Computed values

[r2SCAN meta-GGA] zinc-blende GaAs, Mg_Ga–B_Ga, charge state -1, Cs symmetry: average distance between the defect B and its 4 neighbouring As atoms in a supercell of 64 lattice sites sampled at a single k-point = 2.169 Å, average distance between the defect Mg and its 4 neighbouring As atoms in a supercell of 64 lattice sites sampled at a single k-point = 2.545 Å, net μ_spin = 0 Bohr magnetons